## Ta2S5 (space group Pmm2, orthorhombic)
SevenNet-0 (machine-learned potential) results
lowest zone-centre optic mode frequency (negative when imaginary): -79.84 1/cm

## Hf3Nb3Al2C4 (space group P-3m1, trigonal), +1.5% [0001] uniaxial strain
GGA-PBE results
a: 3.204 angstrom
lattice parameter c: 19.67 angstrom
mass per unit volume: 8.701 g/cm3
nearest-neighbor distance averaged over all atoms: 2.343 angstrom
shortest center-to-vertex distance in the Nb coordination polyhedron: 2.189 angstrom
longest Nb–neighbour distance in the first coordination sphere: 2.275 angstrom